Simulation summary

Within MACE-MPA-0 (machine-learned potential), Ag2P2O7 (C2/m, #12) ([001], [010] shear strain component = +3.38%) is found to have a min. optical phonon freq. at Γ (imag. as negative) of 15.57 1/cm. Ba2SeH2 (I4/mmm, #139) was studied in PBEsol, where its min. optical phonon freq. at Γ (imag. as negative) equals 73.14 1/cm, its relative permittivity εr (electronic contribution, averaged over directions) equals 5.448, its n_avg (long-wavelength limit, mean over directions) equals 2.334 and its optical birefringence (extraordinary minus ordinary) equals 0.001. Within PBEsol, Y3AlN (Pm-3m, #221) is found to have a min. optical phonon freq. at Γ (imag. as negative) of 140.9 1/cm, a λ of 0.206 and an electronic MFP λe (T = 300 K) of 10.13 nm. molybdenum dinitride (P-6m2, #187) was studied in r2SCAN, where its min. optical phonon freq. at Γ (imag. as negative) equals 572.0 1/cm, its isotropic average of the lattice thermal conductivity tensor at room temperature equals 156.6 W m⁻¹ K⁻¹, its in-plane (⊥ c) lattice thermal conductivity at room temperature equals 144.5 W m⁻¹ K⁻¹, its lattice thermal conductivity parallel to c (300 K) equals 180.8 W m⁻¹ K⁻¹ and its average κL at room temperature (isotopically pure) equals 214.8 W m⁻¹ K⁻¹. Within PBEsol, Ca2AuBi (Fm-3m, #225) (under biaxial strain of -1.5% in the (001) plane) is found to have a min. optical phonon freq. at Γ (imag. as negative) of 34.51 1/cm. Within HSE06, Zr2RhZn (Fm-3m, #225) is found to have a min. optical phonon freq. at Γ (imag. as negative) of 64.53 1/cm. Within r2SCAN, OsCu5 (Cmmm, #65) is found to have a min. optical phonon freq. at Γ (imag. as negative) of 127.8 1/cm. Within PBEsol, HgMgSe2 (Pmc21) (+1.2% biaxial strain in the (001) plane) is found to have a min. optical phonon freq. at Γ (imag. as negative) of 21.10 1/cm. MoP (P-6m2) was studied in PET-MAD-S 1.6 (machine-learned potential), where its min. optical phonon freq. at Γ (imag. as negative) equals 340.9 1/cm. Within PBEsol, FrCsAgGaCl6 (F-43m, #216) (in the FrCsAgInCl6 lattice) is found to have a min. optical phonon freq. at Γ (imag. as negative) of 34.41 1/cm and an optical birefringence (extraordinary minus ordinary) of 0.000. Within SevenNet-l3i5+D3(BJ) (machine-learned potential), wurtzite beryllium sulphide (under biaxial strain of -0.75% in the (11-20) plane) is found to have a min. optical phonon freq. at Γ (imag. as negative) of 146.8 1/cm. Within SevenNet-0 (machine-learned potential), LaY2ZrO (P4/mmm, #123) (remark: doubtful: it relaxed to a cell whose proportions differ from the given one's by over 8%) is found to have a min. optical phonon freq. at Γ (imag. as negative) of -262.3 1/cm. BaSr2CaO4 (Cmmm) (-0.8% biaxial strain in the (001) plane) was studied in PBEsol, where its min. optical phonon freq. at Γ (imag. as negative) equals 83.04 1/cm, its relative permittivity εr (electronic contribution, averaged over directions) equals 4.051 and its n_avg (long-wavelength limit, mean over directions) equals 2.013. chalcopyrite MgSnAs2 was studied in PBEsol, where its min. optical phonon freq. at Γ (imag. as negative) equals 56.68 1/cm, its isotropic average of the lattice thermal conductivity tensor at room temperature equals 8.601 W m⁻¹ K⁻¹, its in-plane (⊥ c) lattice thermal conductivity at room temperature equals 8.481 W m⁻¹ K⁻¹, its lattice thermal conductivity parallel to c (300 K) equals 8.840 W m⁻¹ K⁻¹ and its average κL at room temperature (isotopically pure) equals 8.730 W m⁻¹ K⁻¹. Within r2SCAN+D3(BJ), N2H8AtCl (F-43m, #216) (at p = 6 GPa) is found to have a min. optical phonon freq. at Γ (imag. as negative) of 121.0 1/cm, a relative permittivity εr (electronic contribution, averaged over directions) of 3.502, a n_avg (long-wavelength limit, mean over directions) of 1.871 and an optical birefringence (extraordinary minus ordinary) of 0.000. Within PBEsol, MnAg2AuS4 (I-42m, #121) is found to have a min. optical phonon freq. at Γ (imag. as negative) of -45.79 1/cm. SnSSe (I41md) (+0.5% uniaxial strain along [110]) was studied in r2SCAN, where its min. optical phonon freq. at Γ (imag. as negative) equals 56.10 1/cm, its isotropic average of the lattice thermal conductivity tensor at room temperature equals 4.343 W m⁻¹ K⁻¹, its in-plane (⊥ c) lattice thermal conductivity at room temperature equals 4.394 W m⁻¹ K⁻¹, its lattice thermal conductivity parallel to c (300 K) equals 4.242 W m⁻¹ K⁻¹ and its average κL at room temperature (isotopically pure) equals 4.399 W m⁻¹ K⁻¹. Rb2LiGaF6 (Fm-3m) was studied in N12, where its min. optical phonon freq. at Γ (imag. as negative) equals 102.7 1/cm, its relative permittivity εr (electronic contribution, averaged over directions) equals 2.162, its n_avg (long-wavelength limit, mean over directions) equals 1.470 and its optical birefringence (extraordinary minus ordinary) equals 0.000. ordered Hf0.5Zr0.5O2 (Pc, #7) (under biaxial strain of -0.5% in the (001) plane) was studied in PBEsol, where its min. optical phonon freq. at Γ (imag. as negative) equals 128.6 1/cm, its relative permittivity εr (electronic contribution, averaged over directions) equals 5.333 and its n_avg (long-wavelength limit, mean over directions) equals 2.309. ordered Ta0.75Nb0.25W0.5Mo0.5 (Pmm2, #25) was studied in PBEsol, where its min. optical phonon freq. at Γ (imag. as negative) equals 110.8 1/cm, its λ equals 0.250 and its electronic MFP λe (T = 300 K) equals 16.60 nm. Within HSE12s, ZrIrLiAl (F-43m) (on the lattice of ZrIrCuAl) is found to have a min. optical phonon freq. at Γ (imag. as negative) of 144.3 1/cm. Nb3Co2Cu (P-3m1, #164) (-1% uniaxial deformation along [11-20]) was studied in PBEsol, where its min. optical phonon freq. at Γ (imag. as negative) equals 111.7 1/cm. Y2ScInN4 (Pmm2) was studied in MACE-MPA-0+D3(BJ) (machine-learned potential), where its min. optical phonon freq. at Γ (imag. as negative) equals 108.8 1/cm. NaCaAsO4 (I-4, #82) was studied in PET-OMat-S+D3(BJ) (machine-learned potential), where its min. optical phonon freq. at Γ (imag. as negative) equals 119.5 1/cm. ordered HgS0.8Se0.2 (I-4, #82) was studied in PET-OMAD-S (machine-learned potential), where its min. optical phonon freq. at Γ (imag. as negative) equals 22.56 1/cm. Within r2SCAN, Na2InGaS4 (I-4) (on the lattice of Na2InGaSe4) is found to have a min. optical phonon freq. at Γ (imag. as negative) of 74.94 1/cm, a relative permittivity εr (electronic contribution, averaged over directions) of 4.160, a n_avg (long-wavelength limit, mean over directions) of 2.040 and an optical birefringence (extraordinary minus ordinary) of 0.029. CsZnAs (C2/m, #12) was studied in r2SCAN, where its min. optical phonon freq. at Γ (imag. as negative) equals 32.92 1/cm, its relative permittivity εr (electronic contribution, averaged over directions) equals 6.301 and its n_avg (long-wavelength limit, mean over directions) equals 2.510. Within r2SCAN, Ta3Ni (Pm-3n, #223) is found to have a min. optical phonon freq. at Γ (imag. as negative) of 91.35 1/cm. Ag2CuSbSe4 (I-4, #82) was studied in PET-MAD-S 1.6 (machine-learned potential), where its min. optical phonon freq. at Γ (imag. as negative) equals 15.08 1/cm. SrCuAgGeS3Se (P1) (at 8 GPa) was studied in PET-OMAD-S (machine-learned potential), where its min. optical phonon freq. at Γ (imag. as negative) equals 52.72 1/cm. BaGa (R-3m, #166) (+3% uniaxial deformation along [11-20]) was studied in PBEsol, where its min. optical phonon freq. at Γ (imag. as negative) equals 37.42 1/cm. Within HISS, TiTaRuAl (Pmmm) is found to have a min. optical phonon freq. at Γ (imag. as negative) of 144.5 1/cm.